With DFT-PBEsol, we obtain for Sr2Ti2As2OF2 in I4/mmm a calculated band gap of 0.00 eV.

With DFT-HSE06, we obtain for Ag2IrBr6 in Fm-3m (keeping the K2IrBr6 lattice) a calculated band gap of 0.00 eV.